TASK predicts that interstitial O near the interface of amorphous HfO2 on amorphous SiO2 (1.0 Å into the amorphous HfO2 from interface 2, bonded to 2 Hf + 1 O at charge +2, bonded to 2 Hf + 1 Si at charge -2) (remark: one site in one model; one charge is only metastable; the glass itself may hold the carrier; the defect moves or rebonds away from this site; the same calculation in HSE06 missed its lab check) has a +1/0 trap level above the valence band edge of amorphous HfO$_{2}$ of -0.31 eV.